DFT results

Formula	Case	Method	Remark	Atomic s spin population ρ_s in the PAW sphere [electrons]	l = 1 projected spin population in the atom's PAW augmentation sphere [electrons]
melt-quenched amorphous InGaZnO4 (quench rate 3 K/ps)	O atom (neighbours Ga at 1.97 Å (which has 5 O), In at 2.14 Å (4 O), In at 2.24 Å (6 O), In at 2.42 Å (5 O); 4.18 Å from the defect) at an O vacancy holding one H (charge 0; as H on metal; the missing O was bonded to 2 In, 1 Ga and 1 Zn; nearest metals In at 1.6 Å, Ga at 2.3 Å, Zn at 2.3 Å, In at 2.4 Å and Ga at 3.4 Å)	LAK on r2SCAN geometries	a learned potential made the glass; it may ionize in a larger cell; this form is never the stable one in HSE06	0.004	0.045